CdZn5Se4Te2 (space group P31m, no. 157) | SevenNet-l3i5 (machine-learned potential) | volume: 26.6 Å³/atom
molybdenum diphosphide (space group Cmc2_1, no. 36) | PET-OMAD-S (machine-learned potential) | volume: 14.3 Å³/atom
CaMg2Al2N4 (space group Cm) | r2SCAN meta-GGA | volume: 11.9 Å³/atom
intermetallic Sc2Au3Ag (space group P4mm, no. 99) | PET-OMAD-S (machine-learned potential) | volume: 17.8 Å³/atom